Computed values

When interstitial O paired with Mn substituting for Al in aluminium in Fm-3m (108 atoms in the defect-free supercell) is calculated with RPBE on rescaled r2SCAN geometries (remark: not checked against measurements; takes r2SCAN's k-mesh correction, which is too large for this functional; may not be converged with the k-mesh), the binding energy of the lowest-energy configuration found (positive = attractive) is 0.051 eV.
When the gas-phase protolysis PtCl2(CO)2 + CH3CH(CH3)OH → Pt(CH3CH(CH3)O)Cl(CO)2 + HCl is calculated with PBE0-D3(BJ)//ωB97X-D3(BJ) (remark: the same calculation in ωB97M-V missed its lab check on activation energies), the enthalpy of the singlet transition state for step 1 of 2 relative to the separated reactants at 298 K is 90.3 kJ/mol.
We ran HSE06-D3(BJ)//r2SCAN+rVV10 on the reaction GaCl2* + F* + HCl(g) → GaCl3* + HF(g) at a top Ga atom (originally bonded to 5 F) on GaF3(01-12) at its fivefold site (2.01 nm² cell) (remark: not checked against measurements; a state may be metastable) and found that its reaction energy of the ligand uptake step is 0.48 eV.
When TiO<sub>2</sub> (anatase, 8 f.u. cell, 2 Ce in place of Ti) (single SQS, zero stress, space group P-1, ideal anatase axes with a ≤ b) is calculated with DFT-PBEsol (remark: the same calculation in PBEsol on the r2SCAN+rVV10 structure missed its lab check; the anatase cell is partly reconstructed), the ε<sub>∞</sub> along a is 6.59, the clamped-ion permittivity along the b axis is 7.06 and the high-frequency dielectric constant along c is 6.27.
When an O atom (bonded to 2 In, 1 Ga and 1 Zn; 3.93 Å from the defect) at interstitial H (charge -1; as a hydroxyl; nearest metals Ga at 2.2 Å, Zn at 2.2 Å, Ga at 2.5 Å, Zn at 2.6 Å and In at 3.1 Å) in amorphous In-Ga-Zn oxide (In:Ga:Zn = 4:2:3) is calculated with HSE06 on r2SCAN geometries (remark: such values missed their lab check; a learned potential made the glass; metals trap two of the electrons, and in HSE06 such forms are almost never as stable as charge +1; includes a lasting rearrangement of the glass), the ¹⁷O quadrupolar coupling constant C_Q is -1.87 MHz.
We ran RPBE on H at the Cu(111)/TaN(0001) coincidence interface with N-terminated WC-type TaN (interfacial solute density of one atom per 0.66 nm², 4:3 surface cells in coincidence at 30°, TaN side strained by -0.6% and -0.6%) (remark: the same calculation in r2SCAN missed its lab check; an idealized interface, with no sites tried inside the TaN; the fracture surfaces are metastable) and found that its free-surface minus interface segregation energy per solute atom (Rice-Wang, negative = embrittling), with the solute on the Cu fracture surface is -0.67 eV.
When a free-standing Hf<sub>0.5</sub>Zr<sub>0.5</sub>O<sub>2</sub> slab (parent phase: polar orthorhombic Pca21, orientation: (101), cation layers: 8) (polar axis along c, alternating Hf and Zr planes, 1 NH<sub>2</sub>⁻ adsorbed on the positive surface and 1 H⁺ on the negative surface per 37 Å² cell) is calculated with r2SCAN on r2SCAN+rVV10 geometries (remark: not checked against measurements; sensitive to the arrangement of H), the vacuum level offset ΔE<sub>vac</sub> (positive polar face minus negative polar face) is 0.42 eV.
When the 19 non-hydroxyl O atoms (those within 4 Å of the defect) at an O vacancy holding two H (charge +2; as one H on metal and a hydroxyl; the missing O was bonded to 2 In and 2 Zn; nearest metals Zn at 1.9 Å, In at 2.0 Å, In at 2.3 Å, Zn at 3.0 Å and Zn at 3.5 Å) in amorphous indium-zinc oxide (1:2 In:Zn) is calculated with DFT-r2SCAN (remark: not checked against measurements; a learned potential made the glass; without the cell's charged background, about 0.2 eV higher per unit of positive charge), the mean O 1s binding energy shift in the initial-state approximation, relative to the same atoms without the defect is 0.13 eV.
When the reaction Ta(NH3)Cp(CO)* → TaCp(CO)* + NH3* on N-terminated ε-TaN(10-11) is calculated with rev-vdW-DF2 (remark: the barrier may be far too high, as the path may not begin at the reactant's lowest pose), the d(Ta–N) at the transition state for the bond being cleaved is 3.03 Å, the ν<sub>imag</sub> of the transition state (magnitude, slab frozen) is 95 cm⁻¹, the Bader charge on the adsorbate in the transition state (net) is -0.15 e and the ΔE<sub>ZPE</sub>‡ for the forward reaction is 0.06 eV.
We ran HSE06//r2SCAN+rVV10 on the reaction OH(surface) + 1/2 Cl2(g) → Cl(surface) + 1/2 O2(g) + 1/2 H2(g) on hydroxylated monoclinic HfO<sub>2</sub>(-111), with 2.3 terminal OH and 2.3 bridging OH per nm², after replacing 3.1 OH per nm² by Cl (A = 1.31 nm² per surface cell) (remark: not checked against measurements) and found that its cumulative average reaction energy up to this coverage, starting from zero is 1.26 eV.
When substitutional yttrium on the zinc site (Y<sub>Zn</sub>) in zinc monoselenide is calculated with DD-RSH-CAM + a hydrogenic model with r2SCAN's band mass (remark: this method missed its lab check), the (+/0) CTL above the VBM is 3.06 eV and the donor ionization energy (+/0) is 0.02 eV.
We ran DFT-r2SCAN on an O atom (bonded to 2 In and 1 Ga; 3.08 Å from the defect) at an O vacancy holding two H (charge +2; as one H on metal and a hydroxyl; the missing O was bonded to 2 In and 2 Zn; nearest metals In at 2.0 Å, Zn at 2.2 Å, In at 2.4 Å, Zn at 2.7 Å and Zn at 3.1 Å) in a-InGaZnO (In:Ga:Zn = 3:1:1) (remark: such values missed their lab check; a learned potential made the glass) and found that its ¹⁷O quadrupolar coupling constant C_Q is 4.56 MHz and its asymmetry parameter η of the electric field gradient tensor is 0.23.
When the gas-phase dissociative ionization e⁻ + SiMe2(NiPr2) → SiMe2⁺ + NiPr2 + 2 e⁻ is calculated with ωB97M-V//ωB97X-D3(BJ) (remark: not checked against measurements), the thermochemical onset at 0 K is 10.41 eV.
We ran HISS on one N atom replacing one O atom in amorphous In-Zn oxide (In:Zn atomic ratio 1:1) (O site with Zn–O = 1.96 Å and In–O = 2.02, 2.14 Å before defect formation, E<sub>F</sub> = E<sub>CBM</sub>, chemical potentials from ½N<sub>2</sub> and ½O<sub>2</sub>) (remark: a learned potential made the glass; not checked against measurements, and a related check on crystals missed; a single hole may be bound too weakly; one site in one model) and found that its energy required to form the defect in charge state 0 is 4.63 eV.
We ran r2SCAN+rVV10 on the reaction WCl5 → WCl5* (in which the surface's Si-N bond parts) on amorphous Si<sub>3</sub>N<sub>4</sub> with surface densities of 4.3 NH<sub>2</sub> and 4.3 NH per nm² (slab cell with a surface area of 1.16 nm²) (remark: this method missed its lab check on barriers; its edge-sharing tetrahedra may be unusually reactive; one patch of a glass that a learned potential made; the slab has a lower form) and found that its transition-state energy relative to the separated reactants is -1.05 eV.
When layer of Cl adatoms on the Si-terminated (110) surface of Mo<sub>5</sub>Si<sub>3</sub> (lateral cell area: 1.01 nm²) is calculated with optB88-vdW//rev-vdW-DF2 (remark: not checked against measurements), the mean reaction energy per adsorbate for forming the adlayer from Cl<sub>2</sub>(g), at 9.0 nm⁻² is -1.88 eV and the mean reaction energy per adsorbate for forming the adlayer from Cl<sub>2</sub>(g), at 9.9 nm⁻² is -1.72 eV.
When Mg-substituted wurtzite ZnO (50% cation-site substitution) ((0001)-oriented film at -2% biaxial strain, single Zn<sub>24</sub>Mg<sub>24</sub>O<sub>48</sub> special quasirandom structure, monodomain) is calculated with DFT-r2SCAN (remark: not checked against measurements), the piezoelectric stress constant e33 is 1.16 C/m2, the piezoelectric stress constant e31 is -0.71 C/m2, the piezoelectric stress constant e15 is -0.55 C/m2 and the effective thin-film piezoelectric coefficient e<sub>31</sub>,f is -1.25 C/m2.
When an O atom (neighbours Zn at 1.84 Å (which has 3 O), Ga at 1.86 Å (3 O), Zn at 2.13 Å (4 O); 2.45 Å from the defect) at an O vacancy (charge +1; the missing O was bonded to 1 In, 1 Ga and 2 Zn; nearest metals Ga at 1.9 Å, Zn at 2.0 Å, Zn at 2.4 Å, In at 2.6 Å and In at 3.4 Å) in a-InGaZnO (In:Ga:Zn = 3:1:2) is calculated with LAK on r2SCAN geometries (remark: not checked against measurements; a learned potential made the glass; this form is never the stable one in HSE06), the isotropic ¹⁷O hyperfine constant a<sub>iso</sub> is -49.7 MHz, the principal value of A(¹⁷O) with the smallest magnitude is -37.3 MHz, the oxygen-17 principal hyperfine parameter A of intermediate magnitude is -37.8 MHz and the ¹⁷O HFC tensor principal value of greatest magnitude is -74.0 MHz.
We ran r2SCAN+SOC + Boltzmann transport with a constant mean free path on TlBi2 in P6/mmm (r2SCAN structure) (remark: not checked against measurements; without dispersion, so weakly bound layers or chains may lie too far apart; the lattice has imaginary phonons at 295 K in one or more functionals) and found that its transverse Lorentz-force magnetoresistance Δρ/ρ (mean over three axes, B × MFP = 100 T nm) is 1.0 %, its transverse Lorentz-force magnetoresistance Δρ/ρ (mean over three axes, B × MFP = 1000 T nm) is 31 %, its orbital Δρ<sub>∥</sub>/ρ<sub>0</sub> averaged over three axes at Bℓ = 100 T·nm is 0.30 % and its orbital Δρ<sub>∥</sub>/ρ<sub>0</sub> averaged over three axes at Bℓ = 1000 T·nm is 8.0 %.
When substitutional bismuth on the gallium site (Bi<sub>Ga</sub>) in monoclinic gallium sesquioxide (charge 0, on the Ga site with 6 O at 1.94 to 2.07 Å, atom: Bi with 6 O at 2.22 to 2.37 Å, part of the defect) is calculated with PBEsol ΔSCF on r2SCAN geometries (remark: such values missed their lab check, which had only other elements; the frozen core may make Bi's shifts too large; less sure, as charge may have moved towards the hole), the Bi 4f core-level binding energy shift relative to substitutional Bi on the Ga site in charge state +2 is -1.87 eV.
When Hf2Si in I4/mcm is calculated with DFT-r2SCAN (remark: not checked against measurements), the open-sheet share of the Fermi surface area is 53 %, the closed hole pocket share of the Fermi surface area is 46 % and the closed electron pocket share of the Fermi surface area is 1 %.
When the step along [1-10] on the (110) surface of Cu in Fm-3m (unreconstructed, one layer high, from the vicinal (9 9 -1) surface with terraces 16.1 Å wide) is calculated with DFT-PBEsol, the relaxation-induced lowering of the step energy E<sub>step</sub> per repeat unit along the edge is -3 meV, the total coordination deficit per step period relative to the terraces (r<sub>cut</sub> = 3.03 Å) is 0.0, the step-edge repeat length is 2.52 Å and the height difference between adjacent terraces is 1.26 Å.
When the gas-phase reaction AsH2(OMe) → AsH3 + HCHO is calculated with transition-state theory on ωB97M-V//PBE0-D3(BJ) (remark: not checked against measurements), the log10(k∞/s⁻¹) at 200 °C is -19.2, the log10(k∞/s⁻¹) at 300 °C is -13.6 and the log10(k∞/s⁻¹) at 400 °C is -9.5.
We ran HSE06 on r2SCAN geometries on an O atom (bonded to 2 In, 1 Ga and 1 Zn at 1.88 to 2.36 Å) in amorphous In-Ga-Zn oxide (In:Ga:Zn = 2:2:1) (defect-free, quenched sample 5) (remark: such values missed their lab check; a learned potential made the glass; the sign means little, as η is near 1) and found that its ¹⁷O quadrupolar coupling constant C_Q is -2.21 MHz.